We ran rVV10 on P substituting for Se (3-fold site) in GeSc2Se2Te2 [R3m] (1 in 8) and found that its lattice parameter a is 4.002 angstrom, its lattice parameter c is 40.80 angstrom, its mean dopant-site bond length (CN = 3) is 2.510 angstrom and its ΔV/V (per-atom volumes) is -1.026 %.